First-principles data

crystal; symmetry; method; remark; formation energy [eV per atom]; lab value
Hg₃SSe₂; Cc, no. 9; SCAN+rVV10; doubtful: it includes the strain energy of another functional's geometry; -0.2; -
ordered Sn₀.₅Ge₀.₅; P2₁, no. 4; PBEsol+D3(BJ); doubtful: it includes the strain energy of another functional's geometry; 0.1; -
intermetallic Ti₃Mo₃Al₂; R32, no. 155; r²SCAN; -; -0.3; -
BaHfF₆ (barium hexafluorohafnate); Cmme, no. 67; PBEsol; doubtful: two programs disagree under PBEsol; -3.9; -
CuAgIn4As2Te4; C222; r²SCAN; -; -0.4; -
Hg₂SiS₄; I4̄2m, no. 121; r2SCAN-L; doubtful: it includes the strain energy of another functional's geometry; -0.4; -
Zr4Ta2Si4C; C2/m; PBEsol; -; -0.5; -
intermetallic Pd₉ZnBi₂; P4/mmm, no. 123; r²SCAN; -; -0.3; -
intermetallic TiGa₂; I4₁/amd, no. 141; PBEsol; -; -0.5; -
Nb₃Hf₂C₂N₃; C2/m, no. 12; PBEsol; -; -1.2; -
CsRbNbI₆ (cesium rubidium niobium iodide); F4̄3m, no. 216; WC; -; -1.3; -
Al₈AgCuAu₆La₄; I4̄2m, no. 121; r²SCAN; -; -0.7; -
SiGe3S4; C2; rev-vdW-DF2; -; -0.3; -
MgCuAgZn6; Cm; HSE06; doubtful: it includes the strain energy of another functional's geometry; 0.0; -
AlNbO4; P2; optB86b-vdW; doubtful: it includes the strain energy of another functional's geometry; -2.8; -
Ag₂BiO₄ (silver bismuth oxide); I4₁/a, no. 88; HSE06; doubtful: it includes the strain energy of another functional's geometry; -0.2; -
intermetallic Ba₃Pt₄Sn₄; I4̄3m, no. 217; LDA; -; -0.7; -
Bi₂SnO₅ (bismuth tin oxide); Cmc2₁, no. 36; SevenNet-0+D3(BJ) (machine-learned potential); -; -1.4; -
3C-barium ruthenium trioxide; -; LDA; doubtful: it includes the strain energy of another functional's geometry; -2.1; -
ZrHfO4; I41/a; MACE-MPA-0 (machine-learned potential); -; -3.6; -
CaRu2O6; P-31m; SOGGA; doubtful: it includes the strain energy of another functional's geometry; -1.5; -
TlHgGaF₆ (thallium mercury gallium fluoride); P312, no. 149; HSE06; -; -2.2; -
AuBiSbF12; P1; LDA; doubtful: it includes the strain energy of another functional's geometry; -1.8; -
MgBeZnTe₃ (magnesium beryllium zinc telluride); P3m1, no. 156; MS0; doubtful: it includes the strain energy of another functional's geometry; -0.6; -
RuSe₂ (ruthenium diselenide); C2/m, no. 12; r2SCAN+D3(BJ); -; -0.4; RuSe2 (Pa-3): formation enthalpy = -175.3 kJ/mol (298 K)
ordered AgSn₀.₅Ge₀.₅SiP₃; P1, no. 1; r²SCAN; -; -0.1; -
Pd₃PtTe₂Se₆; P1, no. 1; rev-vdW-DF2; -; -0.3; -
Ba₃Pb₂Nb₄O₁₅ (barium lead niobium oxide); P3m1, no. 156; PBEsol; -; -2.7; -
intermetallic Nb₅Mo₄Ru; P4/mmm, no. 123; HSE06; doubtful: it includes the strain energy of another functional's geometry; -0.2; -
intermetallic TaNb₂WMo₄; P2/m, no. 10; SG4; -; -0.1; -
Nb5Co5RuPt; Imm2; r²SCAN; -; -0.2; -
CsRbNiCl₅ (cesium rubidium nickel chloride); Imm2, no. 44; SOGGA; -; -1.3; -